When Sc2NiPtSb2 (Pm) is calculated with r2SCAN, the mean electron mass is 1.00 m_e.
We ran r²SCAN+U on LiCoP2O7 (P21) and found that its mean electron mass is 6.60 m_e.
When BiK2Se4Sm (P2/m) is calculated with r²SCAN+rVV10, the mean electron mass is 0.37 m_e.
We ran r²SCAN+rVV10 on Li2S2O6·2H2O (Pnma) and found that its mean electron mass is 2.40 m_e.
When CuGaS4Sn (I-4) is calculated with r2SCAN, the mean electron mass is 0.26 m_e.
When F7K3Te (Cm) is calculated with r2SCAN, the mean electron mass is 2.40 m_e.
We ran r²SCAN+rVV10 on C6H12BNO6 (C2221) and found that its mean electron mass is 7.20 m_e.
When AcI4Na (C2/m) is calculated with r²SCAN+rVV10, the mean electron mass is 0.91 m_e.
We ran r²SCAN+rVV10 on ErK2PuTe4 (P2/m) and found that its mean electron mass is 11.00 m_e.
When Mg3SSe2 (Immm) is calculated with r2SCAN, the mean electron mass is 0.33 m_e.
We ran r²SCAN+rVV10 on C40H32N2O4 (P-1) and found that its mean electron mass is 24.00 m_e.
We ran r2SCAN on HfF4 (C2/c) and found that its mean electron mass is 1.20 m_e.